Calculated properties

When the (010) face of monoclinic Al1 Ga1 O3 (Cc) (11.2 Å film) is calculated with r2SCAN+rVV10, the CBM depth below vacuum is 3.8 eV.
We ran DFT (PBE) on a nanosheet of monoclinic Bi1 O4 P1 S4 Ta2 (Cm) (1 layer) (remark: doubtful) and found that its CBM depth below vacuum is 3.9 eV.
When the (010) face of orthorhombic aluminum tantalate (Pbcn) (5.6 Å film) is calculated with PBE0@PBE, the CBM depth below vacuum is 2.1 eV.
We ran DFT-LDA on the (101) surface of TlGaTe2 (I4/mcm) (5.3 Å film) and found that its CBM depth below vacuum is 4.4 eV.